| Crystal | Symmetry | Theory | Remark | Result |
|---|---|---|---|---|
| Mo3Co4Sn2 | P-3m1 | HISS | - | DOS within ~0.2 eV of E_F 0.331 states/eV per atom; spin polarisation of the electronic states near the Fermi level 20.76 %; highest spin moment of any atom 1.832 μ_B |
| CrCo3 | Pm-3m | BEEF-vdW | - | formation enthalpy 0.1 eV/atom |
| PbNi₂Cl₆ | #162 | r²SCAN | - | ρ_calc 4.237 g/cm^3; average nearest-neighbor distance 2.455 Å; unit-cell edge length a 6.250 Å; c-axis length 6.226 Å; average Ni-site bond length (6 nearest neighbors) 2.399 Å |
| La₄Zn₂Mg | #166 | GGA-PBEsol | without LO-TO splitting | highest phonon wavenumber at q = 0 (without LO–TO splitting) 208 cm^-1 |